DFT results

## HfTi2Cr3Ge3 (Amm2)
r2SCAN results
bulk elastic modulus: 124 GPa

## TiAg4 (231) surface (I4/m)
r2SCAN results
surface formation energy: 1.3 J/m2